First-principles data

Ag₂S₃ (Fdd2), (100) surface, 15.0 Å film / hybrid DFT (HSE06) / electron affinity: 4.06 eV
CuLaGe₂ (Cmcm), (001) surface, 8.4 Å film / DFT (r2SCAN) / work function: 3.72 eV
GaFe₃Ta₂ (P6₃/mmc), (10-10) surface, 8.3 Å film / DFT (PBEsol) / work function: 4.47 eV
Mo₆FeVB₈ (Cm) / BEEF-vdW / density of states within about 0.4 eV of the Fermi level: 0.545 states/eV per atom / spin polarisation near the Fermi level: -8.19 % / largest spin moment on one atom: 1.799 μB
In₂BiSb₃Te₉ (P1), neutral Sb-on-In antisite (site 1 of 2), 30-atom cell, from the pure elements / PET-MAD-S 1.6 (machine-learned potential) (remark: doubtful: it includes the strain energy of another functional's geometry) / formation energy: 0.64 eV
zinc-blende ZnS (F-43m), Pt substituting for Zn, 1 in 16 / DFT (PBEsol) / substitution energy: 3.18 eV
K₂B₄BiPO₁₂ (P-1) / DFT (r2SCAN) / volume: 11.9 Å³ per atom
Ga₅Rh₆Sc (Cmmm), (010) surface, 6.4 Å film / DFT (PBEsol) / density of states within about 0.2 eV of the Fermi level: 0.527 states/eV per atom
Zr5Ni4Al (P4/m), Nb substituting for Zr (4-fold site), 1 in 15 / DFT (r2SCAN) / substitution energy: 0.65 eV
BaCa3Pd2O6 (C2) / DFT (PBEsol) / volume: 14.1 Å³ per atom
hcp Au, (11-20) surface, 5.7 Å film / HSE03 (remark: doubtful) / density of states within about 0.2 eV of the Fermi level: 0.419 states/eV per atom
Ga2TeS, sheet / DFT (r2SCAN) / hole mass (harmonic mean over directions): 0.226 m_e / highest zone-centre vibration of the computed cell: 331.2 cm⁻¹